Computed values

The reaction RuCp2 → C10H9Ru* + H* (by C-H scission; RuCp2 = bis(cyclopentadienyl)ruthenium) at a full inhibitor layer of ethanol (bound by EtOH → C2H5O* + ½ H2; 5.7 per nm²) on Ru (0001), bare (1.57 nm² supercell) was studied in optB88-vdW//r2SCAN+rVV10 (remark: not checked against measurements; the inhibitors move aside, over an unknown barrier), where its reaction energy (from the separated reactants to the adsorbed products) equals 0.31 eV.
Within RPBE//rev-vdW-DF2, CH3NH2* → CH3* + NH2* on the Si-terminated ZrSi2(021) surface (c < a < b) (remark: not checked against measurements) is found to have a reaction energy (each species adsorbed separately) of -1.62 eV.
The etch step Cl2(g) → 2 Cl (each on 3 Rh) (Cl2 breaking its Cl-Cl bond) on uncovered Rh(111) surface (0.99 nm² surface cell) was studied in r2SCAN+rVV10 (remark: not checked against measurements; r2SCAN+rVV10's magnetism here may be an artefact), where its reaction energy (from the separated reactants to the product) equals -4.82 eV.
Within optB88-vdW//r2SCAN+rVV10, the reaction [C2H3N3]* + Mo(CO)6 → [C2H3N3]Mo(CO)5* + CO at a full inhibitor layer of 1,2,4-triazole (bound by triazole → C2H3N3*; 2.6 per nm²) on bare Mo(110) (1.54 nm² cell) (remark: not checked against measurements) is found to have a reaction energy (from the separated reactants to the adsorbed products) of -1.51 eV and a reaction energy (from the separated reactants to the separated products) of -0.11 eV.
The reaction [C4H11O3Si]H* + HfCl4 → [C4H11O3Si]HfCl3* + HCl at a full inhibitor layer of butyltrihydroxysilane (bound by Si(nBu)(OH)3 → SiC4H11O3* + ½ H2; 5.4 per nm²) on W (110), bare (1.48 nm² supercell) was studied in optB88-vdW//r2SCAN+rVV10 (remark: not checked against measurements; a product has no bond to the surface, and might desorb; the separated products may be too high), where its reaction energy (from the separated reactants to the separated products) equals 0.83 eV.
Within r2SCAN+rVV10//rev-vdW-DF2, the reaction Ti(Cp)* + H* → Ti* + CpH* on Si-terminated C49-TiSi2(021) (axes a < c < b) (remark: this method puts whole depositions too far uphill) is found to have a reaction energy (each species adsorbed separately) of 1.95 eV.
Within r2SCAN+rVV10//rev-vdW-DF2, the reaction cyclo[CH2CH2CH2CH2CH2CH]* → cyclo[CH2CH2CH2CH2CHCH]* + H* on Mo/N-terminated β-Mo2N(001) (remark: not checked against measurements) is found to have a reaction energy (each species adsorbed separately) of -0.15 eV.
Within rev-vdW-DF2//r2SCAN+rVV10, the reaction SiH2* → SiH* + H* (decomposition of an adsorbed fragment; the group's H moves to a surface Si atom that is bonded to its site) bridging neighbouring atoms of two dimers in one row (Si and Si) on otherwise bare Si(001)-2×1 with one Ge atom in the nearest like top site that isn't bonded to the site (2.36 nm² surface cell) (remark: not checked against measurements; the reference surface relaxed to a lower form) is found to have a reaction energy of -0.01 eV and a reaction energy (to the product, at the best site found) of -0.54 eV.
The reaction O-H* + Ru(cymene)(chd) → O-Ru(chd)(cymene·H)* (Ru(cymene)(chd) = (1,3-cyclohexadiene)(p-cymene)ruthenium) at a full inhibitor layer of bis(dimethylamino)dimethylsilane (bound by SiMe2(NMe2)2 + H* → SiC4H12N* + C2H7N; 0.7 per nm²) on methylated amorphous SiO2 with 2.8 Si-CH3/nm² and 1.4 OH/nm² (model of SiOCH) (1.45 nm² supercell) was studied in ωB97M-V//r2SCAN+rVV10 (remark: not checked against measurements; one patch of a glass that a learned potential made; the slab may have a lower form), where its reaction energy (from the separated reactants to the adsorbed products) equals 0.15 eV.
NHN* → N2* + H* on Ir(211) was studied in RPBE//rev-vdW-DF2 (remark: not checked against measurements), where its reaction energy (each species adsorbed separately) equals -1.11 eV.
CH3CH* → CH3C* + H* on Co/Si-terminated CoSi(100) was studied in rev-vdW-DF2 (remark: not checked against measurements), where its reaction energy (each species adsorbed separately) equals 0.31 eV.
WOCl3* → WOCl2* + Cl* on the Si-terminated tetragonal WSi2(112) surface was studied in rev-vdW-DF2 (remark: this method puts whole depositions too far uphill; the surface itself rearranges), where its reaction energy (each species adsorbed separately) equals -0.80 eV.
The reaction Cl* + H* → HCl(g) (recombinative desorption) at the two atoms of one dimer (Si-Cl and Sn-H) on otherwise H-covered Si(001)-2×1 (2.36 nm² cell) was studied in HSE06-D3(BJ)//r2SCAN+rVV10 with a ωB97M-V cluster correction (remark: not checked against measurements), where its reaction energy (to the separated products) equals 2.42 eV, its reaction energy (to the adsorbed products, before desorption) equals 2.06 eV and its desorption energy of the gaseous product equals 0.36 eV.
The etch step (*N)3Si(NH2) + HF(g) → (*N)2SiF(NH2) + *NH (HF breaking the Si-N back bond) on amorphous Si3N4 with 4.3 NH2 and 4.3 NH per nm² (at the Si that starts bonded to N at 1.72, N at 1.75, N at 1.77 and N at 1.77 Å, whose 1.77 Å bond breaks, 1.16 nm² cell) was studied in r2SCAN+rVV10 (remark: not checked against measurements; its edge-sharing tetrahedra may be unusually reactive; one patch of a glass that a learned potential made; one site of one small amorphous model; the surface is metastable, as it has a lower form), where its reaction energy (from the separated reactants to the product) equals -1.22 eV.
Within r2SCAN+rVV10, the reaction PhPO3H2 → C6H6O3P* + H* (by O-H scission; PhPO3H2 = phenylphosphonic acid) on amorphous Al2O3 with 7.2 OH/nm² (1.11 nm² supercell) (remark: not checked against measurements; one patch of a glass that a learned potential made; other bonds change too; the slab has a lower form) is found to have a reaction energy (from the separated reactants to the adsorbed products, with the surface annealed) of -2.47 eV.
Within rev-vdW-DF2//r2SCAN+rVV10, the reaction Cl* + H* → HCl(g) (recombinative desorption) at the two atoms of the upper terrace's last dimer (Si-Cl and Si-H) on otherwise clean Si(001)-(2×1) with rebonded SB step edges (4.73 nm² surface cell) (remark: not checked against measurements; other bonds change too; the steps were kept buckled, though a level form with spins is lower in some methods) is found to have a reaction energy (to the separated products) of 2.56 eV.